Simulation summary

Within r2SCAN+rVV10, a free-standing (011) film of 8 cation layers cut from monoclinic (P21/c) Hf0.5Zr0.5O2 (Hf and Zr in alternate planes, with 3 × (O added as a peroxide) on each face per 38 Å² cell) (remark: not checked against measurements) is found to have a separation of cation layers 1 and 2 (layer 1 at the face with the higher vacuum level) of 1.449 Å, a separation of cation layers 2 and 3 (layer 1 at the face with the higher vacuum level) of 2.150 Å, a separation of cation layers 3 and 4 (layer 1 at the face with the higher vacuum level) of 1.546 Å, a separation of cation layers 4 and 5 (layer 1 at the face with the higher vacuum level) of 2.137 Å, a separation of cation layers 5 and 6 (layer 1 at the face with the higher vacuum level) of 1.571 Å and a separation of cation layers 6 and 7 (layer 1 at the face with the higher vacuum level) of 2.136 Å. Within r2SCAN+rVV10, an unsupported w-ZnO(0001) film (P6_3mc, 6 cation layers) ((2×2) surface cell, 1 O²⁻ per 36 Å² transferred from the negative to the positive polar face) (remark: not checked against measurements) is found to have an out-of-plane distance between metal-ion layers 1 and 2, numbered from the positively poled face of 2.604 Å, an out-of-plane distance between metal-ion layers 2 and 3, numbered from the positively poled face of 2.603 Å, an out-of-plane distance between metal-ion layers 3 and 4, numbered from the positively poled face of 2.609 Å, an out-of-plane distance between metal-ion layers 4 and 5, numbered from the positively poled face of 2.608 Å and an out-of-plane distance between metal-ion layers 5 and 6, numbered from the positively poled face of 2.609 Å.